Computed values

orthorhombic YSc3InN5 (Cmcm) / DFT-PBEsol (remark: doubtful) / orientationally averaged effective hole mass (harmonic average): 0.420 m_0
trigonal MgZnO2 (P3m1) / WC / orientationally averaged effective hole mass (harmonic average): 0.796 m_0
Ba2LiScO4 (P4/mmm), +1% biaxial strain in the (001) plane / DFT-PBEsol / orientationally averaged effective hole mass (harmonic average): 0.947 m_0 / strain-induced change in total energy: 1.922 meV/atom / half-trace of the in-plane stress tensor (compression negative): 1.994 GPa
tetragonal Pb2HfTiO6 (I4mm), -2% (100) biaxial strain / DFT-PBEsol / orientationally averaged effective hole mass (harmonic average): 0.470 m_0 / strain-induced change in total energy: 9.021 meV/atom / half-trace of the in-plane stress tensor (compression negative): -5.451 GPa
tetragonal Sn2ZrPbO6 (P4/mmm) / DFT-PBE / orientationally averaged effective hole mass (harmonic average): 0.472 m_0
monoclinic Ca2SiO4 (P21/c), uniaxially strained by -4.5% along [100] / DFT-PBEsol (remark: doubtful) / orientationally averaged effective hole mass (harmonic average): 4.499 m_0
orthorhombic SiO2 (Fddd) / GLLB-SC / orientationally averaged effective hole mass (harmonic average): 2.614 m_0
tetragonal Pb2ZrHfO6 (P4/mmm) / DFT (LDA) (remark: doubtful) / orientationally averaged effective hole mass (harmonic average): 0.444 m_0
Hg2BrI (I4mm), +3% biaxial strain in the (110) plane / DFT (LDA) / orientationally averaged effective hole mass (harmonic average): 0.648 m_0 / strain-induced change in total energy: 13.64 meV/atom / half-trace of the in-plane stress tensor (compression negative): 2.180 GPa
rhombohedral AgAu3O2 (R-3m), -1.5% (0001) biaxial strain / DFT-PBEsol / orientationally averaged effective hole mass (harmonic average): 0.286 m_0 / strain-induced change in total energy: 1.724 meV/atom / half-trace of the in-plane stress tensor (compression negative): -1.139 GPa
tetragonal Bi2O2BrI (P4mm) / DFT (LDA) (remark: doubtful) / orientationally averaged effective hole mass (harmonic average): 0.686 m_0
orthorhombic Ge2SSe (Pmn21) / DFT (LDA) / orientationally averaged effective hole mass (harmonic average): 0.298 m_0
triclinic Ga2ScAlO6 (P1) / DFT (LDA) / orientationally averaged effective hole mass (harmonic average): 3.783 m_0
GaPSe4 (I-4), -2.4% biaxial strain in the (001) plane / revPBE+D3(BJ) (remark: doubtful: it relaxed to a cell whose proportions differ from the given one's by over 8%) / orientationally averaged effective hole mass (harmonic average): 0.556 m_0 / strain-induced change in total energy: 2.695 meV/atom / half-trace of the in-plane stress tensor (compression negative): -0.669 GPa
In2GeSiO7 (Cm), -2% biaxial strain in the (001) plane / PBE+D3 / orientationally averaged effective hole mass (harmonic average): 1.880 m_0
rhombohedral LuAlO3 (R32), at the lattice parameters of ScAlO3 / DFT-r2SCAN / orientationally averaged effective hole mass (harmonic average): 1.775 m_0